Computed values

compound & system & theory & remark & result \\
\hline
rock-salt magnesium monoxide & defect pair of a N substitutional on O and a missing O atom, charge +2, spin 1/2, about C2 symmetry, nucleus: Mg with 4 O at 1.96 to 2.09 Å and 1 N at 2.07 Å, 2.07 Å from the atom with the most spin, mean of 2 alike & HSE06 & - & ²⁵Mg quadrupolar coupling constant CQ -9.45 MHz; EFG asymmetry parameter η 0.82; net unpaired spin inside the atomic Voronoi polyhedron -0.008 electrons; s-orbital spin population in the atom's PAW sphere -0.002 electrons; net p-electron spin within the atom's projector augmented-wave sphere -0.002 electrons \\
theta-aluminum(III) oxide & defect pair of a F substitutional on O and a Mg substitutional on Al, charge -1, spin 1/2, on the O site with 3 Al at a mean 1.83 Å and the Al site with 6 O at a mean 1.93 Å, about C1 symmetry, nucleus: Mg with 5 O at 1.97 to 2.16 Å and 1 F at 2.14 Å, part of the defect, 3.23 Å from the atom with the most spin & DD-PBE0 on HSE06 geometries & this charge is never the stable one & ²⁵Mg quadrupolar coupling constant CQ 11.1 MHz; net unpaired spin inside the atomic Voronoi polyhedron 0.024 electrons \\